{"compound": "monoclinic hafnia(001) surface", "space_group": "P2_1/c", "system": "5.2 Å film", "method": "PBEsol", "remark": "doubtful: the cells may differ in a second way, such as a distortion that only some of them made, so their differences needn't come from the stated change", "surface energy σ [J/m²]": 1.46}
{"compound": "SnVO4(100) surface", "space_group": "Cmmm", "system": "13.0 Å film", "method": "PBEsol", "surface energy σ [J/m²]": 0.94}
{"compound": "TiZrHfN3(010) surface", "space_group": "Imm2", "system": "8.9 Å film", "method": "PBEsol", "surface energy σ [J/m²]": 1.61}
{"compound": "LiAgCl2(10-10) surface", "space_group": "R-3m", "system": "5.4 Å film", "method": "PET-MAD-S 1.6 (machine-learned potential)", "surface energy σ [J/m²]": 0.30}
{"compound": "ThCr2Si2-type Ni2BaAs2(101) surface", "system": "11.6 Å film", "method": "PBE", "remark": "doubtful: it includes the strain energy of another functional's geometry", "surface energy σ [J/m²]": 0.58}
{"compound": "AlScY2N4(11-20) surface", "space_group": "R3m", "system": "6.5 Å film", "method": "PBEsol", "surface energy σ [J/m²]": 1.98}
{"compound": "IrRuSi4(11-20) surface", "space_group": "R-3m", "system": "3.8 Å film", "method": "PBEsol", "surface energy σ [J/m²]": 1.54}
{"compound": "rock salt manganese monoxide(110) surface", "space_group": "Fm-3m", "system": "9.4 Å film", "method": "rigid-ion Morse (force field)", "remark": "not the ground state", "surface energy σ [J/m²]": 1.73}